Computed values

At the DFT-r2SCAN level, Fe₂Pd₃ (space group R-3m, #166) shows a max. atomic moment of 3.26 Bohr magnetons, a magnetisation μ0M of 1.19 T, a magnitude of the spin polarisation P at the Fermi energy of 61 % and an energy change from FM to the most stable non-FM ordering of 4 meV per magnetic atom.